Calculated properties

hexagonal C1 Mo1 N2 Ta2 (space group P-6m2, hexagonal) by GGA-PBE => mean density of states in a window of roughly ±0.2 eV centred on E_F 0.318 states/eV per atom
trigonal Al2 N3 Y1 (space group P-3m1, trigonal), on the lattice of YSc2N3 by HSE => computed band gap 2.11 eV